Computed values

r²SCAN+rVV10 gives Ta3VMoSe10 [R3m] a shear modulus of 28.7 GPa, a Young's modulus of 71.3 GPa, a Poisson ratio of 0.24, a density of 7.58 g/cm³, a hydrostatic bulk modulus of 35.9 GPa and a universal anisotropy index of 4.2. r²SCAN+U predicts that CoSnF4 [C2] has a formation energy of -2.34 eV/atom. r2SCAN meta-GGA predicts that HfPdAu [Cmmm, No. 65] has a volume of 17.6 Å³/atom. HSE06 hybrid DFT predicts that Ba3MgSn3 [C2/m, No. 12] has a computed band gap of 0.00 eV. HSE06 hybrid DFT predicts that K2TiCl4F [P4/mmm] has a computed band gap of 2.95 eV. r2SCAN meta-GGA gives MoNiPdPt [P4mm, No. 99] an electrons per atom (filled shells, Mo 4d) of 5.2, a band centre from the Fermi level (filled shells, Mo 4d) of -3.06 eV, an electrons per atom (filled shells, Ni 3d) of 8.8, a band centre from the Fermi level (filled shells, Ni 3d) of -1.93 eV, an electrons per atom (filled shells, Pd 4d) of 9.3 and a band centre from the Fermi level (filled shells, Pd 4d) of -2.83 eV. r2SCAN meta-GGA predicts that LaMnPt2 [R-3m, No. 166] has a plasma frequency of 3.41 eV, a rms Fermi velocity of 5.20 ×10⁵ m/s, a resistivity times mean free path of 23.4 ×10⁻¹⁶ Ω m², a lowest plasma frequency of 2.80 eV, a highest plasma frequency of 3.68 eV and a resistivity times mean free path along best axis of 20.2 ×10⁻¹⁶ Ω m². r2SCAN meta-GGA predicts that Pu2HfH6 [Immm] has a sizes of spin moments (with spin-orbit coupling, Pu) of 4.18 μB. r²SCAN+rVV10 gives Na2Ca3PaSe6 [C2/m] an electron mass (along b) of 3.2 m_e, an electron mass (at 7° from [101]) of 4.3 m_e and an electron mass (at 7° from [10−1]) of 7.7 m_e. r2SCAN meta-GGA predicts that TiNb7 [I4/mmm, No. 139] has a mean Bader basin volume (Ti) of 12.1 Å³ and a mean Bader basin volume (Nb) of 18.7 Å³. HSE06 hybrid DFT predicts that Ca3In2(SeO3)6 [R-3c, No. 167] has a computed band gap of 5.27 eV. r²SCAN+rVV10 gives Ba4SeSI2 [P2/m] a states at Fermi level with spin-orbit coupling of 0.48 per eV per atom. r2SCAN meta-GGA gives SrMg2InSn2 [P-3m1, No. 164] a shear modulus of 8.8 GPa, a Young's modulus of 24.5 GPa, a Poisson ratio of 0.39, a density of 4.93 g/cm³, a hydrostatic bulk modulus of 36.5 GPa and a universal anisotropy index of 48. r2SCAN meta-GGA gives ZrNi15Sb4 [P4/mmm] a magnetisation of 0.042 T and a spin polarisation at Fermi level of 15 %. r2SCAN meta-GGA predicts that SrZnSn2 [P21/m] has an interband ε2 (3 eV) of 20 and an interband ε2 (5 eV) of 5.0. r²SCAN+rVV10 shifted to the HSE06 gap predicts that Rb5AuH4 [C2/m, No. 12] has a refractive index at long wavelengths of 1.78, an electronic permittivity of 3.17, a refractive index at 589 nm of 1.88, a birefringence at long wavelengths of 0.016, a birefringence at 589 nm of 0.031 and a Abbe number of 9.5. r²SCAN+rVV10 gives CsI2 [I4/mmm, No. 139] a distance to the next valence band of 0.10 eV. r²SCAN+rVV10 shifted to the HSE06 gap predicts that GdInI [P-3m1, No. 164] has a refractive index at long wavelengths of 3.82, an electronic permittivity of 14.6, a refractive index at 589 nm of 2.69, a birefringence at long wavelengths of 0.738, a birefringence at 589 nm of 1.182 and an onset of direct absorption at 1 per μm of 0.48 eV. r²SCAN+U predicts that Ba3Fe2PtO9 [P6_3mc, No. 186] has a shear modulus of 62.6 GPa, a Young's modulus of 161 GPa, a Poisson ratio of 0.29, a density of 7.23 g/cm³, a hydrostatic bulk modulus of 127 GPa and a universal anisotropy index of 0.24. r2SCAN meta-GGA predicts that La4Pt2Ag5 [P2/m, No. 10] has a mean Bader basin volume (La) of 22.8 Å³, a mean Bader basin volume (Pt) of 25.5 Å³ and a mean Bader basin volume (Ag) of 26.8 Å³. r2SCAN meta-GGA predicts that Y2ScSi2 [Immm] has a states at the Fermi level of 0.44 per eV per atom. r2SCAN meta-GGA gives MgZnIn14 [P4/mmm, No. 123] a plasma frequency of 7.68 eV, a rms Fermi velocity of 12.2 ×10⁵ m/s, a resistivity times mean free path of 10.9 ×10⁻¹⁶ Ω m², a lowest plasma frequency of 7.54 eV, a highest plasma frequency of 7.74 eV and a resistivity times mean free path along best axis of 10.8 ×10⁻¹⁶ Ω m². HSE06 hybrid DFT gives Ca2CmSbO6 [Pc, No. 7] a computed band gap of 5.13 eV. r2SCAN meta-GGA gives HoRu3B2 [P6/mmm, No. 191] a mean Bader charge (Ho) of 1.59 e, a mean Bader charge (Ru) of -0.33 e and a mean Bader charge (B) of -0.30 e.